r2SCAN gives the (10-10) surface of 2H-YCuO2 (space group P63/mmc) a semilocal electron affinity χ = E_vac − E_C of 2.13 eV and an ionisation potential from a semi-local functional of 5.09 eV. r2SCAN gives monoclinic Li₅Nb₇S₁₄ (lithium niobium sulfide) (space group C2/c) a magnetic moment per atom of 0.0 μB per atom. r2SCAN predicts that a (001)-oriented surface of tetragonal Pr₅Si₃ (praseodymium silicide) (space group I4/mcm) has a surface energy σ of 0.9 J/m2. r2SCAN predicts that orthorhombic intermetallic MgPd₂Sn₂ (space group Pmmn) has a shear modulus of elasticity of 36 GPa and a tensile modulus of 96 GPa. HSE06 gives trigonal BaGaSiH (space group P3m1) a computed minimum direct energy gap of 1.54 eV and a computed SOC-corrected band gap of 0.99 eV. r2SCAN predicts that orthorhombic La₃Ru₈B₆ (lanthanum ruthenium boride) (space group Fmmm) has a shear modulus of elasticity of 74 GPa and a tensile modulus of 197 GPa. HSE06+D3 gives monoclinic Ag₂CdGeTe₂Se₂ (space group C2) a computed minimum direct energy gap of 0.88 eV, a computed SOC-corrected band gap of 0.72 eV, a crystallographic density D_x of 6.09 g cm⁻³ and an energy relative to the most stable decomposition products of 51 meV per atom. r2SCAN gives Au6CdZn3 (space group P21/m) a γ (most stable face and termination) of 0.71 J/m2 and a work function ϕ of the energetically favoured termination of the easiest-to-form crystal face of 4.55 eV. RPBE predicts that the (10-10) surface of V2AlN (space group P63/mmc) (remark: on (10−10), O next to V, H to Al and V) has a RPBE dissociative adsorption energy of H₂O (adjacent fragments) of -0.61 eV. r2SCAN predicts that hexagonal SrZnOSe (space group P6₃mc) has a mean atomic volume of 21 Å3/atom. HSE06 predicts that monoclinic GeSi₃₁O₆₄ (space group C2) has a computed energy band gap of 7.4 eV. r2SCAN gives anti-Th3P4-type La₄Sb₃ an average energy of a set of vacancies of 1.49 eV.